DFT results

BaNi2P4 [No. 139] by SCAN → average DOS within approximately ±0.4 eV of the Fermi level 0.380 states/eV per atom
Sr2CaZn3Sn4 [No. 115] by AM05 → average DOS within approximately ±0.4 eV of the Fermi level 0.289 states/eV per atom
V5RhSi2 [No. 115] by HSE06 → average DOS within approximately ±0.4 eV of the Fermi level 0.484 states/eV per atom
ordered TaW0.5Mo0.5Se4 [No. 187], point defect Mo_Se[0] (site 2 of 4), 36-atom cell by r2SCAN-L → average DOS within approximately ±0.4 eV of the Fermi level 0.459 states/eV per atom
Sr2PdAg [P21/m], neutral O interstitial, 32-atom cell by PBEsol → average DOS within approximately ±0.4 eV of the Fermi level 0.431 states/eV per atom
Sr2MnRh4Sb3 [No. 115] by PBEsol (remark: not the ground state) → average DOS within approximately ±0.4 eV of the Fermi level 0.662 states/eV per atom, spin polarization near the Fermi level -3.59 %, G_VRH 36.03 GPa, Hill Young's modulus EH 97.25 GPa, elastic tensor component C11 138.0 GPa, elastic tensor component C12 76.76 GPa
ZrTi2SnSe8 [No. 12] by r2SCAN+D3(BJ) → average DOS within approximately ±0.4 eV of the Fermi level 0.206 states/eV per atom
CaLa3Pt8 [No. 160], point defect V_Pt[0] (site 2 of 4), 48-atom cell by TM → average DOS within approximately ±0.4 eV of the Fermi level 0.540 states/eV per atom
Cd4SnSe5 [No. 12] by r2SCAN → average DOS within approximately ±0.4 eV of the Fermi level 0.097 states/eV per atom
Hf4CoAg [P4/mmm], Cd substituting for Ag, 1 in 4 by optPBE-vdW → average DOS within approximately ±0.4 eV of the Fermi level 0.694 states/eV per atom, spin polarization near the Fermi level -6.00 %, cell spin magnetic moment 1.873 μ_B, largest atomic spin magnetic moment 0.617 μ_B
LaCuIn [No. 157], point defect Ga_In, 1 in 9 by r2SCAN → average DOS within approximately ±0.4 eV of the Fermi level 0.597 states/eV per atom
Hf4SiC2 [No. 11], point defect Ge_C, 1 in 8 by r2SCAN → average DOS within approximately ±0.4 eV of the Fermi level 0.380 states/eV per atom
Hf2WTiO8 [No. 5], point defect N_O (next to 2 Hf and 1 W), 1 in 24 by rMS-RPBEl → average DOS within approximately ±0.4 eV of the Fermi level 0.287 states/eV per atom, spin polarization near the Fermi level 45.63 %, cell spin magnetic moment 3.023 μ_B, largest atomic spin magnetic moment 1.066 μ_B
Hf2PdNi9 [No. 123], point defect V_Ni[0] (site 4 of 4), 48-atom cell by PBEsol → average DOS within approximately ±0.4 eV of the Fermi level 1.070 states/eV per atom, spin polarization near the Fermi level -13.20 %, cell spin magnetic moment 3.513 μ_B, largest atomic spin magnetic moment 0.314 μ_B
Co3Ni [No. 194], point defect V_Ni[0], 24-atom cell by vdW-DF-cx → average DOS within approximately ±0.4 eV of the Fermi level 0.950 states/eV per atom, spin polarization near the Fermi level -55.90 %, cell spin magnetic moment 32.63 μ_B, largest atomic spin magnetic moment 1.665 μ_B
TiTe [No. 129], point defect N_i[0], 32-atom cell by HSE06+D3(BJ) → average DOS within approximately ±0.4 eV of the Fermi level 0.440 states/eV per atom
Sr2Pt3ZnGe4 [No. 21], point defect Sn_Ge (site 3 of 3), 1 in 12 by r2SCAN → average DOS within approximately ±0.4 eV of the Fermi level 0.386 states/eV per atom
NbW7 [No. 123], point defect Hf_Nb, 1 in 4 by PBEsol → average DOS within approximately ±0.4 eV of the Fermi level 0.410 states/eV per atom
Mg2Si [No. 189] by MS-PBEl → average DOS within approximately ±0.4 eV of the Fermi level 0.209 states/eV per atom
BaNbP2O8 [No. 164], point defect Si_P, 1 in 6 by r2SCAN → average DOS within approximately ±0.4 eV of the Fermi level 0.340 states/eV per atom
Zr3Pt5 [No. 123], point defect Sc_Zr (14-fold site), 1 in 12 by HSE06 → average DOS within approximately ±0.4 eV of the Fermi level 0.358 states/eV per atom
Mo6PtAg [No. 200], point defect Ag_Pt[0], 32-atom cell by r2SCAN → average DOS within approximately ±0.4 eV of the Fermi level 0.848 states/eV per atom
K2Sc2Bi2Se [I4/mmm] by r2SCAN → average DOS within approximately ±0.4 eV of the Fermi level 0.246 states/eV per atom
Ti2Mn2Co2GaAl [P-4m2], neutral Al-on-Co antisite, 32-atom cell by r2SCAN+rVV10 (remark: doubtful) → average DOS within approximately ±0.4 eV of the Fermi level 0.779 states/eV per atom, spin polarization near the Fermi level -33.67 %, cell spin magnetic moment 29.73 μ_B, largest atomic spin magnetic moment 3.472 μ_B
Mg2AuAl [No. 69] by PBEsol (remark: doubtful: it relaxed to a cell whose proportions differ from the given one's by over 8%) → average DOS within approximately ±0.4 eV of the Fermi level 0.348 states/eV per atom, energy relative to the composition-weighted average of Mg3Al and Au3Al in their I4/mmm forms -230.9 meV atom⁻¹
La2ScPt4Ga3 [P-4m2], neutral Sc-on-Pt antisite (site 2 of 3), 30-atom cell by PBEsol → average DOS within approximately ±0.4 eV of the Fermi level 0.660 states/eV per atom
TaPtSe2Te2 [P-3m1], neutral Se vacancy, 24-atom cell by LAK → average DOS within approximately ±0.4 eV of the Fermi level 0.451 states/eV per atom
Nb4O5 [No. 137], point defect Sn_Nb, 1 in 16 by r2SCAN (remark: doubtful: a missing or small moment may come from starting with too little spin, or none) → average DOS within approximately ±0.4 eV of the Fermi level 0.280 states/eV per atom
AuSn3Sb [No. 1], point defect O_i[0], 30-atom cell by PBEsol → average DOS within approximately ±0.4 eV of the Fermi level 0.433 states/eV per atom
BaSr2Ag6 [No. 191], point defect Ba_Sr[0], 27-atom cell by PBEsol → average DOS within approximately ±0.4 eV of the Fermi level 0.395 states/eV per atom
ZrTiMoIr [No. 216], point defect H_i[0], 32-atom cell by PBEsol → average DOS within approximately ±0.4 eV of the Fermi level 0.692 states/eV per atom
TaNb4Se2S2 [No. 12], point defect P_S, 1 in 6 by HSE06 → average DOS within approximately ±0.4 eV of the Fermi level 0.373 states/eV per atom